Computed values

| compound | system | theory | remark | result |
|---|---|---|---|---|
| free-standing ZrO2 slab (parent phase: polar orthorhombic Pca21, orientation: (011), cation layers: 6) | polar axis c, 1×2 cell, with 1 × (O²⁻ added on the positive face and O²⁻ taken off on the negative face) per 76 Å² cell | r²SCAN+rVV10 | not checked against measurements | average bond length d_avg of O coordinated to 2 metal atoms at the surface with positive polarization charge 2.02 angstrom; avg. Bader charge of O (CN = 2, +P surface) -1.29 e; average bond length d_avg of O coordinated to 3 metal atoms at the surface with positive polarization charge 2.15 angstrom; avg. Bader charge of O (CN = 3, +P surface) -1.31 e |
| free-standing HfO2 slab (parent phase: polar orthorhombic Pca21, orientation: (110), cation layers: 8) | polar axis c, 2×1 cell, bare | r²SCAN+rVV10 | not checked against measurements | ⟨d_M–O⟩ for surface μ_2-O 2.00 angstrom; average Bader charge of surface O_2c -1.26 e; ⟨d_M–O⟩ for surface μ_3-O 2.10 angstrom; average Bader charge of surface O_3c -1.31 e |
| slab model of the tetragonal Hf0.5Zr0.5O2 (110) surface (P42/nmc, free-standing, 4 cation layers) | indexed on a 3.6 × 3.6 × 5.2 Å cell, Hf and Zr in alternate planes, bare, held to its symmetry | r²SCAN+rVV10 | not checked against measurements; keeps its phase only while its symmetry is held | ⟨d_M–O⟩ for surface μ_2-O 2.05 angstrom; average Bader charge of surface O_2c -1.27 e; ⟨d_M–O⟩ for surface μ_3-O 2.13 angstrom; average Bader charge of surface O_3c -1.34 e |